Calculated properties

Compound, System, Method, Remark, Energy relative to AbBcBbA BcCaCcB stacking [meV per unit cell], Interlayer spacing between the facing atomic planes [Å], Electrostatic potential step (vacuum above minus below) [mV]
bilayer of MoSiGeN4 (N-Ge-N-Mo-N-Si-N from the bottom) on MoSi2N4 in AbBcBbA AbBcBbA stacking, "sites lettered from the bottom, anions in capitals, strained to a common lattice", rev-vdW-DF2, not checked against measurements, 58.95, 3.434, 559.9